compound & symmetry & theory & result \\
\hline
FeScO2(OH)2 & P21 & DFT-r2SCAN & formation energy -2.10 eV/atom \\
K$_2$LaIO$_6$ & Fm$\bar{3}$m & DFT-r2SCAN & density 4.79 g/cm³; energy above competing phases -58 meV/atom; cohesive energy 4.26 eV/atom \\
Ba$_2$NF & I4$_1$/amd & DFT-r2SCAN & net magnetic moment 0.00 μB/atom \\
Ba$_2$MnAlAsO$_3$ & P4/nmm & DFT-r2SCAN & volume 17.1 Å³/atom \\
Ca2MnO3 & Immm & r²SCAN+U & largest atomic moment 4.31 μB; magnetisation 0.00 T; lead of parallel spins over the best other order -14 meV per magnetic atom \\
K$_4$Cu$_3$O$_4$ & Immm & DFT-r2SCAN & volume 26.1 Å³/atom \\
CsAlCl4 & I4/mcm & r²SCAN+rVV10 & net magnetic moment 0.00 μB/atom \\
CuHgSCl & P2/m & DFT-r2SCAN & net magnetic moment 0.00 μB/atom \\